First-principles data

| Compound | Symmetry | System | Functional | Result |
|---|---|---|---|---|
| KFe(CN)3 | Fm-3m, #225 | - | r2SCAN+rVV10 | ρ 2.38 g/cm³; E_compound − E_competing phases 80 meV per atom; E_coh 5.59 eV per atom |
| TaS2I2 | P-1, #2 | - | HSE | theoretical bandgap 2.23 eV |
| NiAl12 (107) surface | I4/mmm, #139 | without spin polarization | r²SCAN | surface formation energy 1.12 J m⁻² |
| chalcopyrite CuBTe2 | - | - | r2SCAN+rVV10 | V/N 21.4 Å³/atom |
| Li2BeSiTe4 | I-4 | - | r²SCAN | E_f -0.61 eV per atom |
| AlSbO4 (01-12) surface | R32, #155 | - | HSE06, with the vacuum from r2SCAN+rVV10 | HSE06-calculated ionization energy (IE) 9.70 eV; electron affinity (EA) from the HSE06 hybrid functional 5.99 eV |
| BaLa2PdO5 | P4/mbm, #127 | - | r2SCAN (on a learned potential's structures, which DFT didn't relax again where its forces were small, with any size correction from that potential's own relaxations) | Cu interstitial migration barrier 0.83 eV |
| Ho3Ir (111) surface | Pnma, #62 | - | r²SCAN | work function φ 2.96 eV |